rhombohedral tristrontium aluminate (Sr₃Al₂O₆) in R3̄m, #166; DFT-HSE06; net magnetic moment μ 0.00 μB per atom
orthorhombic GaMg₆Li in Amm2, #38; DFT-r2SCAN; net magnetic moment μ 0.00 μB per atom
monoclinic FeSbTe in P2₁/c, #14; r2SCAN+rVV10; net magnetic moment μ 0.00 μB per atom
cubic aluminum nitride in F4̄3m, #216; DFT-r2SCAN; net magnetic moment μ 0.00 μB per atom
Sc5PS4 in Immm; DFT-r2SCAN; net magnetic moment μ 0.00 μB per atom
Ba2NiSn6 in Amm2; DFT-r2SCAN; net magnetic moment μ 0.00 μB per atom
TlNi3S3 in R-3; r2SCAN+rVV10; net magnetic moment μ 0.00 μB per atom
orthorhombic Ir₂Zr₃Ho in Pmc2₁, #26; DFT-r2SCAN (remark: 4f moments left out); net magnetic moment μ 0.00 μB per atom
tetragonal CrVC₂ in P4/mmm, #123; DFT-PBEsol; net magnetic moment μ 0.00 μB per atom
triclinic V₁₆NiZn₁₅O₄₈ in P1, #1; r2SCAN+U (remark: the magnetic order is undecided); net magnetic moment μ 0.17 μB per atom
Gd2Te4O11 in C2/c; DFT-r2SCAN; net magnetic moment μ 0.00 μB per atom
triclinic PdB₁₂S₁₁O₅₄ in P1, #1; r2SCAN+rVV10; net magnetic moment μ 0.00 μB per atom
BaAu2SnSe4 in I222; DFT-HSE06; net magnetic moment μ 0.00 μB per atom
triclinic CrTi₇O₄₀S₈ in P1, #1; DFT-r2SCAN (remark: the magnetic order is undecided); net magnetic moment μ 0.04 μB per atom
monoclinic PuMg₃N₄ in P2/c, #13; DFT-r2SCAN; net magnetic moment μ 0.00 μB per atom
monoclinic AuSr₂P in P2₁/m, #11; r2SCAN+rVV10; net magnetic moment μ 0.00 μB per atom
orthorhombic NbHfC in Pnma, #62; DFT-r2SCAN; net magnetic moment μ 0.00 μB per atom
tetragonal Ga₈Co₂Mn in P4/mmm, #123; DFT-r2SCAN; net magnetic moment μ 0.07 μB per atom
Na4CrO4 in P-1; DFT-r2SCAN (remark: the magnetic order is undecided); net magnetic moment μ 0.00 μB per atom
orthorhombic Zr₂HfN₃ in Immm, #71; DFT-r2SCAN; net magnetic moment μ 0.00 μB per atom
monoclinic Ir₃NiSb₈ in P2/m, #10; DFT-r2SCAN; net magnetic moment μ 0.00 μB per atom
tetragonal Al₄Ca in I4/mmm, #139; DFT-PBEsol; net magnetic moment μ 0.00 μB per atom
rhombohedral ZrHf₂C₂ in R3̄m, #166; DFT-r2SCAN; net magnetic moment μ 0.00 μB per atom
Zr2Cr4Si5 in Ibam; DFT-r2SCAN; net magnetic moment μ 0.00 μB per atom
cubic SnBi₂₄GeO₄₀ in P23, #195; r2SCANh; net magnetic moment μ 0.00 μB per atom
rhombohedral Ir₂Ac₄I in R3̄m, #166; r2SCAN+D4; net magnetic moment μ 0.00 μB per atom
tetragonal OsNb₂ in P4₂/mnm, #136; DFT-r2SCAN; net magnetic moment μ 0.00 μB per atom
tetragonal Zn₂ScGe in P4/mmm, #123; DFT-r2SCAN; net magnetic moment μ 0.00 μB per atom
triclinic Ta₈SnMg₁₅N₂₄ in P1, #1; r2SCANh; net magnetic moment μ 0.00 μB per atom
tetragonal Ga₂CuTe₄ in I4̄2m, #121; DFT-r2SCAN; net magnetic moment μ 0.00 μB per atom
orthorhombic Cu₂Pt₃Ti in Cmmm, #65; DFT-r2SCAN; net magnetic moment μ 0.00 μB per atom
Ga16Al16BiAs31 in Fmm2; HSEsol; net magnetic moment μ 0.00 μB per atom